DFT results

InSbO4 [I41md]; r2SCAN+rVV10; theoretical bandgap energy 1.2 eV
As2CdSr2 [Cmc2_1, orthorhombic]; HSE; theoretical bandgap energy 1.2 eV
SeTeZn2 [R3m, rhombohedral]; HSE; theoretical bandgap energy 1.6 eV [experiment: ZnSe0.5Te0.5 (alloy, F-43m): band gap 2.3 eV]
AsLa2O2 [Cmce, orthorhombic]; HSE; theoretical bandgap energy 1.4 eV
GeIr2Te [P3m1, trigonal]; r²SCAN; theoretical bandgap energy 0.0 eV
B2BaHfO6 [R-3, rhombohedral]; HSE; theoretical bandgap energy 6.6 eV
IrPtSi [Pnma, orthorhombic]; r²SCAN; theoretical bandgap energy 0.0 eV
Se8Th7 [Fm-3m, cubic]; r2SCAN+rVV10; theoretical bandgap energy 0.0 eV